Simulation summary

| Crystal | Case | Theory | Remark | Theoretical mean energy of the Se p level in the gap (above the valence band edge) [eV] | Theoretical bottom of the Se p level in the gap (above the valence band edge) [eV] | Theoretical top of the Se p level in the gap (above the valence band edge) [eV] | Filling of the Se p level in the gap [%] | Share on Se of the Se p level in the gap [%] |
|---|---|---|---|---|---|---|---|---|
| InGaZnO4 (R3m) with Se on 6.25% of the O sites (3.1×10²¹ cm⁻³) | crystal with Ga and Zn in separate layers, periodic array of neutral dopants, site beside 1 Ga and 3 Zn, at the undoped r2SCAN lattice, site symmetry 3m, no spin-orbit coupling | TASK on r2SCAN geometries | not checked against measurements; another form is close in energy, and other methods may prefer it; the valence band edge is ill-defined | 0.15 | -0.32 | 0.65 | 100 | 31 |